Computed values

DFT-PBEsol run on (100) PuCu₂Si₂ surface (I4/mmm, #139), 5.9 Å film (remark: not the ground state) finished: surface energy = 1.86 J m-2
r2SCAN+SOC run on Sr3Ca2Sb3 (P63/mcm), Sc substituting for Ca, 1 in 8 finished: density of states within about 0.4 eV of the Fermi energy = 0.407 states/eV per atom
PBEsol+D3(BJ) run on (112̄0) In₄N₃As surface (P3m1, #156), 5.5 Å film finished: ionization potential (IP) = 4.98 eV
r2SCAN+rVV10 run on Ni3Cu4 (I4/mmm), neutral Ni vacancy (next to 8 Cu and 4 Ni), 35-atom cell, Ni-rich (remark: doubtful: it includes the strain energy of another functional's geometry) finished: formation enthalpy = 1.23 eV
DFT-PBEsol run on YbCo₃ (R3̄m, #166) (remark: doubtful) finished: density of states within about 0.4 eV of the Fermi energy = 2.455 states/eV per atom
MACE-MPA-0 (machine-learned potential) run on Pd₆AuZn₂ (Fmmm, #69) finished: V/N = 15.4 Å³/atom
DFT-r2SCAN run on MnIr₇ (I4/mmm, #139) finished: density of states within about 0.4 eV of the Fermi energy = 0.891 states/eV per atom, largest local spin magnetic moment μ_spin = 3.715 μ_B
PBEsol+D3(BJ) run on CsMgH₃ (R3̄m, #166), Na substitutional on Mg (Na(Mg)) (site 1 of 2), 16.7% Na (remark: doubtful) finished: net μ_spin per cell = 0.260 μ_B, largest local spin magnetic moment μ_spin = 0.024 μ_B
DFT-r2SCAN run on (112̄0) Zr₂TaMoC₄ surface (R3m, #160), 8.0 Å film finished: surface energy = 3.00 J m-2
DFT-PBEsol run on ordered PbSe₀.₅Te₀.₅ (Pmn2₁, #31) finished: V/N = 31.1 Å³/atom
DFT-HSE06 run on SrCu₂As₂, (100)-oriented film, about 11 Å thick (on the ordered crystal's own axes) finished: calculated band gap = 0.00 eV
DFT-PBEsol run on (100) ZrPS surface (P4/nmm, #129), 5.3 Å film finished: density of states within about 0.2 eV of the Fermi energy = 0.335 states/eV per atom
DFT-HSE06 run on Al₃PAsSb (P3m1, #156), Si substitutional on As (Si(As)) (site 1 of 2), 1 in 8 finished: calculated energy separation between the highest filled and lowest empty states = 0.000 eV
DFT-PBEsol run on scandium(III) sulfide (R3̄, #148), neutral Sc vacancy (V(Sc)) (site 3 of 3), 30-atom cell, S-rich (remark: doubtful) finished: formation enthalpy = 3.74 eV
DFT-PBEsol run on Fe₇Ni (R3̄m, #166), neutral Fe vacancy (V(Fe)) (site 3 of 4), 32-atom cell, Fe-rich finished: formation enthalpy = 1.82 eV
DFT-PBEsol run on (100) TmMn₂Ge₂ surface (I4/mmm, #139), 3.9 Å film finished: surface energy = 1.74 J m-2